antiperovskite Pr₃InN in #221 by DFT-r2SCAN (remark: 4f moments left out) -> magnetic moment per atom 0.00 μB/atom
AsHS₂ in #33 by DFT-r2SCAN -> magnetic moment per atom 0.00 μB/atom